B3LYP-D4/C-PCM with 12 explicit outer waters gives [Ag(C5H7O2)(OH)]⁻ in aqueous solution (linear, singlet, ligand bound by 1 C; ligand, in any protonation state: acetylacetonate) a mean length of the bonds between Ag and ligand C of 2.215 Å, a mean Ag–OH bond distance of 2.139 Å, a number of H-bonds donated to outer-shell waters of 1 and a number of solute–outer water hydrogen bonds with the solute as acceptor of 5.